Q: What does RPBE ΔSCF on r2SCAN+rVV10 geometries give for a surface Ni atom (bonded to 4 Si, and to Cl of the adsorbate; 0.2 Å above the adsorbate-free surface's top heavy atom; one of 2 alike) beside intact adsorbed SOCl2 on clean NiSi(010) (Pnma setting, b the shortest axis) (at a coverage of 0.89/nm²) (remark: its lab check passed, but had no case like this; the thin slab distorts; the surface is metastable, as it has a lower form; its calibration, in a metal, may not carry over; at best metastable, as a reacted form is lower)?
A: The Ni 2p3/2 core-level binding energy (CLBE, Fermi-level reference, aligned to one measured peak) is 852.89 eV.